ωB97X-D3(BJ) gives the gas-phase abstraction Ru(cymene)(tmm) + H → Ru(cyclo[C(C(CH3)2)CHCHC(CH3)CHCH])(tmm) + H2 (cymene: p-cymene, tmm: trimethylenemethane) a Hirshfeld stockholder charge on the first product's ruthenium atom of 0.34 e, a newly formed H–H bond length in the second product of 0.76 Å and a Mayer bond order between the two newly bonded H atoms of the second product of 1.00.